Calculated properties

| crystal | symmetry | method | volume [Å³/atom] |
|---|---|---|---|
| tetragonal Sr2ScNbO6 | P4/mcc | SevenNet-l3i5 (machine-learned potential) | 14 |
| orthorhombic Zr2S2TeSe | Pmc21 | r2SCAN+D3(BJ) | 26 |